Simulation summary

| Compound | Symmetry | Case | Functional | Remark | Result | measured |
|---|---|---|---|---|---|---|
| SbGaO$_{2}$Se | P4mm | -1.5% biaxial strain in the (001) plane | r2SCAN meta-GGA | - | onset of strong absorption (10 per μm) 2.414 eV; reflectance at 589 nm 30.22 %; refractive index at 589 nm 3.441; extinction coefficient at 589 nm 0.039; refractive index at 193 nm 1.836; extinction coefficient at 193 nm 1.891 | - |
| Ir$_{3}$Mn | I4/mmm | spins up-up-down | HSE06 hybrid DFT | doubtful | energy relative to the parallel start -104.6 meV per Mn atom | - |
| IrPtBaSi$_{2}$ | I$\bar{4}$m2 | on the lattice of BaPtIrGe2 | DFT-LDA | - | density of states within about 0.2 eV of the Fermi level 0.514 states/eV per atom | - |
| SnSr$_{3}$Te$_{4}$ | Pmm2 | +1% uniaxial strain along [001] | PET-OMat-S (machine-learned potential) | - | volume 37 Å³ per atom | - |
| CaCuBi | F-43m | - | BLYP | doubtful: it includes the strain energy of another functional's geometry | energy relative to the P63/mmc structure -20.26 meV/atom | - |
| SnO2 | P63/mmc | - | DFT (PBEsol) | - | mean electron effective mass 0.25 electron masses | SnO2 (P42/mnm): electron mass = 0.3 m_e (density-of-states) |
| Ag$_{5}$Ge | C2/m | - | DFT (PBEsol) | - | mean distance from the Ag site to its first shell of neighbours 2.947 Å | - |
| mawsonite SnFe$_{2}$Cu$_{6}$S$_{8}$ | - | +1.5% biaxial strain in the (001) plane | DFT (PBEsol) | not the ground state | density of states within about 0.4 eV of the Fermi level 0.464 states/eV per atom; spin polarisation near the Fermi level 22.90 %; largest spin moment on one atom 2.138 μB; energy relative to the unstrained cell 2.523 meV/atom; mean in-plane stress, positive in tension 1.658 GPa | - |
| selenium dioxide | P2$_{1}$2$_{1}$2$_{1}$ | at 3 GPa | r2SCAN+D3(BJ) | doubtful | hole mass (harmonic mean over directions) 2.943 m_e | - |
| LaZnGeI | R-3m | +3.6% biaxial strain in the (0001) plane, other dimensions held | HSE06+D3 | - | calculated smallest direct gap 1.056 eV; energy relative to the unstrained cell 22.63 meV/atom; mean in-plane stress, positive in tension 3.225 GPa | - |
| Mg4La2PtZn | Amm2 | - | DFT (PBEsol) | - | bulk modulus 55 GPa | - |
| Y$_{3}$C$_{2}$ | R$\bar{3}$m | +0.8% biaxial strain in the (11-20) plane | r2SCAN meta-GGA | - | lattice constant a 3.651 Å; lattice constant c 28.43 Å; density 4.437 g/cm³; mean distance to the nearest neighbour 2.436 Å; shortest distance from C to its first shell of neighbours 2.386 Å; longest distance from C to its first shell of neighbours 2.656 Å | - |